| Formula | Symmetry | Theory | Magnetization [T] | Degree of spin polarisation at the Fermi energy [%] |
|---|---|---|---|---|
| Sr3CrV2O9 | P-3m1 | r²SCAN+U | 0.14 | -100 |
| Li8InO6 | R-3 | r²SCAN | 0.087 | -100 |